At the r2SCAN on r2SCAN+rVV10 geometries level, a Si atom (bonded to O and 3 C) of intact adsorbed SiMe3(OMe) on bare Si(100), with buckled dimers (p(2×2)) (coverage 0.85 per nm²) (remark: at best metastable, as a reacted form is lower) shows a ground-state QTAIM charge of Si of 2.87 e, a Bader charge on Si in the core-hole state, including the charge of the hole of 2.06 e and an adsorbate Bader electron gain in the core-hole state (overstates charge transfer) of 0.18.
According to r²SCAN, the (F_O–F_i) defect complex in alpha-quartz silicon dioxide (charge state 0) has an atoms-in-molecules (AIM) charge of one silicon atom 4.8 Å from the defect's center of 3.24 e and an atoms-in-molecules (AIM) charge of one silicon atom 4.9 Å from the defect's center of 3.23 e.
At the r2SCAN on r2SCAN+rVV10 geometries level, a surface Si atom (bonded to 4 N; 3.6 Å below the adsorbate-free surface's top heavy atom) beside intact adsorbed ZrCp(NMe2)3 on amorphous Si3N4 with NH2 and NH surface densities of 4.3 and 4.3 nm⁻², respectively (coverage = 0.86/nm2) (remark: one small patch, and a learned potential made the glass; the surface is metastable, as it has a lower form; partly dissociated, with a bond stretched by over 18%; a bond of the surface opens) shows a ground-state QTAIM charge of Si of 3.06 e and a Bader charge on Si in the core-hole state, including the charge of the hole of 2.98 e.
According to r²SCAN, the point defect N_C in 4H-silicon carbide (4H polytype, charge +1, on the C site with 4 Si at 1.88 to 1.90 Å, atom: Si with 3 C at 1.86 to 1.87 Å and 1 N at 1.91 Å, 1.9 Å from the defect) has a Si Bader charge q (ground state) of 2.77 e and a Δq_Bader(Si) relative to the pristine bulk of 0.03 e.